First-principles data

[r²SCAN + T-matrix and Boltzmann transport] rhombohedral indium gallium zinc oxide (R3m, rhombohedral), interstitial Li atom, ordered host, 1×10²⁰ defects per cm³ in charge state +1, at 300 K, within the RTA, excluding free-carrier scattering (remark: this method missed its lab check on dopants that give free carriers; the defect's scattering is probably a little low; the real, disordered material conducts heat much less well): cutoff phonon mean free path for 50% accumulation of κ_lat = 210 nm